Calculations on LiCrTcO₄ (P2₁) with r²SCAN+U yield a density of 5.15 g/cm³.
With r²SCAN, we obtain for Tl₂MgHgF₆ (Fm-3m) a density of 7.93 g/cm³, an energy above competing phases of 12 meV/atom and a cohesive energy of 3.55 eV/atom.
Calculations on HfTa₂O₆ (P4₂/mnm) with r²SCAN yield a density of 9.74 g/cm³, an energy above competing phases of 103 meV/atom and a cohesive energy of 7.46 eV/atom.
With r²SCAN+U, we obtain for AgCoF₅ (P-1) a density of 4.56 g/cm³ and an energy above competing phases of 5 meV/atom.